Crystal, Space group, Functional, Result, measured
InGeTe, R-3m, rev-vdW-DF2, formation energy -0.16 eV per atom, -
(112)-oriented Ti2MoFe6 surface, I4_1/amd, r2SCAN, work function 3.98 eV, -
(100)-oriented Nd6Fe2Ga surface, Immm, r2SCAN, surface energy 0.90 J/m², -
CrN (chromium nitride), P-6m2, r2SCAN, shear modulus 192.3 GPa; Young's modulus 451 GPa, "CrN (B1-NaCl, Fm-3m): Young's modulus 400 GPa"